HISS run on interstitial H near the interface of amorphous SiO2 on amorphous InGaZnO4, 0.9 Å into the amorphous InGaZnO4 from interface 1, bonded to 1 O at charge +1, bonded to 2 Ga at charge -1 (remark: one site in one model; the same calculation in HSE06 missed its lab check) finished: effective correlation energy U (charge 0) = -4.30 eV
HSE06 (relaxed in HSE06) run on interstitial O in amorphous In-Ga-Zn-O with an In:Ga:Zn atomic ratio of 1:4:1, at a site where it rests at charge 0 as a peroxide ion, with O bonded to Ga at 1.85 Å, and O bonded to Ga at 1.87 Å, Ga at 2.26 Å (remark: a learned potential made the glass; not checked against measurements, and a related check on crystals missed; one site in one model; includes a lasting rearrangement of the glass; a lower form of another sort isn't counted) finished: effective correlation energy U = -1.13 eV
HSE06 (relaxed in HSE06) run on interstitial O in amorphous Ga-Zn-O with an Ga/Zn atomic ratio of 2/1, peroxo site (q = 0 geometry), O(1)–Ga 1.85/1.97 Å, O(2)–Zn 2.03 Å, O(2)–Ga 2.13 Å (remark: a learned potential made the glass; not checked against measurements, and a related check on crystals missed; one site in one model) finished: effective correlation energy U = -1.38 eV
DD-PBE0 run on interstitial O in amorphous In-Zn-O with an In/Zn atomic ratio of 1/2, at a site where it rests at charge 0 as a peroxide ion, with O bonded to In at 2.18 Å, In at 2.23 Å, In at 2.32 Å, and O bonded to Zn at 2.02 Å, Zn at 2.05 Å, Zn at 2.27 Å (remark: a learned potential made the glass; not checked against measurements, and a related check on crystals missed; a single hole may be bound too weakly; one site in one model; includes a lasting rearrangement of the glass; a lower form of another sort isn't counted) finished: effective correlation energy U = -1.14 eV
r2SCAN run on oxygen vacancy near the a-Al2O3/a-InGaZnO4 interface, a-Al2O3 side, 3.1 Å from interface 2, site with 3 Al nearest neighbors (remark: one site in one model; not converged with the cell's size; a lower structure may be missing; the same calculation in HSE06 missed its lab check) finished: effective correlation energy U (charge +1) = -0.54 eV
DD-PBE0 run on N-doped amorphous In-Ga-O (one N_O, In:Ga = 2:1), at the oxygen site with four indium nearest neighbours at 2.14, 2.16, 2.20 and 2.38 Å prior to defect formation (remark: a learned potential made the glass; not checked against measurements, and a related check on crystals missed; a single hole may be bound too weakly; one site in one model) finished: effective correlation energy U = -0.68 eV
HSE06 run on nitrogen incorporated in place of oxygen in an amorphous InGaZnO4 network quenched at 270 kelvin per picosecond, O site with Ga–O = 1.82 Å and In–O = 2.13, 2.18 Å before defect formation (remark: a learned potential made the glass; not checked against measurements, and a related check on crystals missed; a single hole may be bound too weakly; one site in one model) finished: effective correlation energy U = 0.54 eV
HISS run on an O vacancy near the interface of SiO2 on the polar faces of GaN, 4.1 Å into the amorphous SiO2 from interface 2, the N face, (000-1), of GaN against SiO2, at a site bonded to 2 Si (remark: one site in one model; the same calculation in HSE06 missed its lab check) finished: effective correlation energy U (charge +1) = -0.36 eV
r2SCAN run on interstitial H near the interface of HfO2 on In-terminated InP(001), 1.5 Å into the InP from interface 2, the lower cation-terminated (001) face of InP against HfO2, bonded to 1 P at charge +1, bonded to 1 P at charge -1 (remark: one site in one model; a charge may be bound only by the small cell; the same calculation in HSE06 missed its lab check) finished: effective correlation energy U (charge 0) = -0.16 eV
r2SCAN run on molecular O2 trapped interstitially in an amorphous In/Ga/Zn oxide, In:Ga:Zn = 4:1:1, at a void-edge site hosting molecular O2 (S = 1) at q = 0, neither O coordinated to a metal (remark: a learned potential made the glass; not checked against measurements, and a related check on crystals missed; one site in one model; in a larger cell the conduction band may take its electrons) finished: effective correlation energy U = 0.68 eV
HISS run on an O vacancy near the interface of amorphous Al2O3 on amorphous InGa3Zn2O8, 5.0 Å into the amorphous InGa3Zn2O8 from interface 2, at a site bonded to 2 Ga + 2 Zn (remark: one site in one model; not converged with the cell's size; a lower structure may be missing; the same calculation in HSE06 missed its lab check) finished: effective correlation energy U (charge +1) = -1.42 eV
HSE06 run on interstitial O in amorphous Ga-Zn-O with an Ga/Zn atomic ratio of 5/1, at a site where it rests at charge 0 as a peroxide ion, with O bonded to Ga at 1.82 Å, and O bonded to Zn at 1.92 Å, Ga at 1.92 Å (remark: a learned potential made the glass; not checked against measurements, and a related check on crystals missed; a single hole may be bound too weakly; one site in one model) finished: effective correlation energy U = -0.29 eV
HISS run on H interstitial (H_i) near the interface, m-ZrO2(001) on a-SiO2, 4.7 Å deep in monoclinic ZrO2 as measured from interface 1, binding 1 O when charged +1 and 3 Zr when charged -1 (remark: one site in one model; the H stays a proton, with its electrons on the stack's own atoms; the same calculation in HSE06 missed its lab check) finished: effective correlation energy U (charge 0) = -2.05 eV
HSE06 run on molecular O2 trapped interstitially in an amorphous In/Ga/Zn oxide, In:Ga:Zn = 1:3:6, at a void-edge site hosting molecular O2 (S = 1) at q = 0, neither O coordinated to a metal (remark: a learned potential made the glass; not checked against measurements, and a related check on crystals missed; one site in one model) finished: effective correlation energy U = 0.00 eV
HSE06 run on N on O's site in amorphous In-Ga oxide (In:Ga = 3:1), at an O site originally bonded to Ga at 1.95 Å, In at 2.14 Å, In at 2.26 Å, In at 2.45 Å (remark: a learned potential made the glass; not checked against measurements, and a related check on crystals missed; a single hole may be bound too weakly; one site in one model) finished: effective correlation energy U = -0.26 eV
HISS run on oxygen interstitial close to the amorphous HfO2/amorphous InGaZnO4 interface, 1.4 Å inside a-InGaZnO4 from interface 1, coordinated by 1 O (q = +2) or by 1 Ga and 3 Zn (q = -2) (remark: one site in one model; includes a wider rearrangement of the stack; the defect moves or rebonds away from this site; the same calculation in HSE06 missed its lab check) finished: effective correlation energy U (charge 0) = 1.86 eV, effective correlation energy U (charge -1) = -0.81 eV
HSE06 run on interstitial H near the strained-Si0.5Ge0.5/Si(001) interface (pseudomorphic), in the Si0.5Ge0.5, 7.4 Å from interface 1, relaxed at charge +1 with bonds to 1 Ge + 1 Si and at charge -1 with bonds to 1 Si (remark: one site in one model; this method missed its lab check) finished: effective correlation energy U (charge 0) = -0.59 eV
HSE06 (relaxed in HSE06) run on N on O's site in amorphous In-Ga-Zn oxide (In:Ga:Zn = 3:1:2), at an O site originally bonded to In at 2.10 Å, In at 2.18 Å, In at 2.21 Å, In at 2.27 Å (remark: a learned potential made the glass; not checked against measurements, and a related check on crystals missed; one site in one model; includes a lasting rearrangement of the glass) finished: effective correlation energy U = -0.37 eV
HISS run on near-interface V_O at the 4H-SiC(0001)/Al2O3 interface, C-face (000-1) 4H-SiC/a-Al2O3 interface 2, site 2.2 Å into the Al2O3, bonded to 3 Al (remark: one site in one model; includes a wider rearrangement of the stack; not converged with the cell's size; a lower structure may be missing; the same calculation in HSE06 missed its lab check) finished: effective correlation energy U (charge +1) = 0.08 eV
HSE06 (relaxed in HSE06) run on molecular O2 trapped interstitially in an amorphous In/Ga/Zn oxide, In:Ga:Zn = 1:1:4, site next to a void, relaxing at q = 0 to triplet O2 with one O–Zn bond of 2.38 Å and no metal bond on the other O (remark: a learned potential made the glass; not checked against measurements, and a related check on crystals missed; one site in one model) finished: effective correlation energy U = 0.32 eV
TASK run on interface-adjacent H interstitial at the coherent Al0.25Ga0.75N/GaN(0001) heterointerface, 5.0 Å into the Al0.25Ga0.75N from interface 1, the Ga face, (0001), of GaN against Al0.25Ga0.75N, bonded to 1 N at charge +1, bonded to 1 Al + 2 Ga at charge -1 (remark: one site in one model; the same calculation in HSE06 missed its lab check) finished: effective correlation energy U (charge 0) = -1.85 eV
HISS run on a Si vacancy near the interface of SiO2 on Si0.75Ge0.25(001) strained to Si, 2.0 Å into the Si0.75Ge0.25 from interface 2, at a site bonded to 4 Si (remark: one site in one model; a nearby site is lower; a lower state of another sort isn't counted; the defect moves or rebonds away from this site; includes a wider rearrangement of the stack; the carrier is trapped on other atoms nearby; not converged with the cell's size; the same calculation in HSE06 missed its lab check) finished: effective correlation energy U (charge +1) = -1.13 eV, effective correlation energy U (charge 0) = 2.79 eV
HSE06 run on an interstitial O2 molecule in amorphous In-Ga-Zn oxide (In:Ga:Zn = 1:2:1), at a site beside a void where it rests at charge 0 as a triplet O2 molecule, with O bonded to no metal, and O bonded to no metal (remark: a learned potential made the glass; not checked against measurements, and a related check on crystals missed; one site in one model; includes a lasting rearrangement of the glass) finished: effective correlation energy U = -0.20 eV
r2SCAN run on O vacancy near the interface in HfO2/SiO2/Si(001), 2.2 Å deep in a-SiO2 on the lower Si(001) face, interface 4, 2 Si neighbours (remark: one site in one model; a nearby site is lower; a lower state of another sort isn't counted; the same calculation in HSE06 missed its lab check) finished: effective correlation energy U (charge +1) = 0.37 eV
HSE06 run on interstitial O in amorphous In-Zn-O with an In/Zn atomic ratio of 2/1, at a site where it rests at charge 0 as a peroxide ion, with O bonded to Zn at 1.96 Å, In at 2.20 Å, In at 2.56 Å, and O bonded to Zn at 2.03 Å, In at 2.23 Å (remark: a learned potential made the glass; not checked against measurements, and a related check on crystals missed; a single hole may be bound too weakly; one site in one model) finished: effective correlation energy U = -0.40 eV
TASK run on near-interface V_O for SiO2 on the polar c-plane faces of 4H-SiC, C-face (000-1) 4H-SiC/a-SiO2 interface 2, site 5.3 Å into the SiO2, bonded to 2 Si (remark: one site in one model; the same calculation in HSE06 missed its lab check) finished: effective correlation energy U (charge +1) = -1.84 eV
DD-PBE0 run on an interstitial O2 molecule in amorphous In-Ga-Zn oxide (In:Ga:Zn = 10:1:1), at a site beside a void where it rests at charge 0 as a triplet O2 molecule, with O bonded to no metal, and O bonded to no metal (remark: a learned potential made the glass; not checked against measurements, and a related check on crystals missed; one site in one model; includes a lasting rearrangement of the glass) finished: effective correlation energy U = 0.36 eV
HSE06 (relaxed in HSE06) run on interstitial O in amorphous Ga-Zn-O with an Ga/Zn atomic ratio of 1/2, where the defect of charge 0 is a peroxide species, first O coordinated to Ga at 1.90 Å and Zn at 2.08 Å, second to Zn at 1.92 and 1.98 Å (remark: a learned potential made the glass; not checked against measurements, and a related check on crystals missed; one site in one model; a lower form of another sort isn't counted) finished: effective correlation energy U = -1.08 eV
HSE06 run on N on O's site in amorphous In-Ga-Zn oxide (In:Ga:Zn = 2:3:1), at an O site originally bonded to Ga at 1.86 Å, Zn at 2.05 Å, In at 2.10 Å, In at 2.30 Å (remark: a learned potential made the glass; not checked against measurements, and a related check on crystals missed; a single hole may be bound too weakly; one site in one model) finished: effective correlation energy U = -1.05 eV
r2SCAN run on interstitial H near the interface of Si3N4 with Al0.25Ga0.75N of either polarity, 3.6 Å into the Al0.25Ga0.75N from interface 1, the metal face, (0001), of Al0.25Ga0.75N against Si3N4, bonded to 1 N at charge +1, bonded to 1 Al + 2 Ga at charge -1 (remark: one site in one model; the H stays a proton, with its electrons on the stack's own atoms; its depth differs with its charge; the same calculation in HSE06 missed its lab check) finished: effective correlation energy U (charge 0) = -0.84 eV
HISS run on interstitial O2 in amorphous Ga-Zn-O (Ga:Zn = 1:1), at a void-edge site hosting molecular O2 (S = 1) at q = 0, neither O coordinated to a metal (remark: a learned potential made the glass; not checked against measurements, and a related check on crystals missed; one site in one model; includes a lasting rearrangement of the glass) finished: effective correlation energy U = -0.90 eV
r2SCAN run on molecular O2 at an interstitial site in a-Ga2O3, at a void-edge site hosting molecular O2 (S = 1) at q = 0, neither O coordinated to a metal (remark: a learned potential made the glass; not checked against measurements, and a related check on crystals missed; one site in one model) finished: effective correlation energy U = 0.34 eV